r²SCAN predicts that fluorine incorporated in place of oxygen in an amorphous In-Ga-O network (In-to-Ga ratio of 1 to 1) (n-type limit (EF at the CBM), references ½F₂ and ½O₂) (remark: a learned potential made the glass; not checked against measurements; some sites trap no further electrons) has a standard deviation of the formation energy over sites, charge state +1 of 0.26 eV.